Simulation summary

## KAg2SbSe4(1 0 0) slab (I-42m), slab thickness = 14.0 Å
DFT-PBEsol results
remark: doubtful: the cells may differ in a second way, such as a distortion that only some of them made, so their differences needn't come from the stated change
surface energy: 0.15 J/m²